[HSE06] KNa2LaI6 (R3), (0001) biaxial strain, ε = +0.5%: theoretical smallest direct gap = 4.635 eV
[HSE06] calcium hexafluoroplumbate(IV) (CaPbF6) (Fm-3m), external pressure of 4 GPa: theoretical smallest direct gap = 6.362 eV
[DD-RSH-CAM] Pb2SrS3 (P-3m1): theoretical smallest direct gap = 1.783 eV
[mBJ] TaIrSi (F-43m): theoretical smallest direct gap = 1.638 eV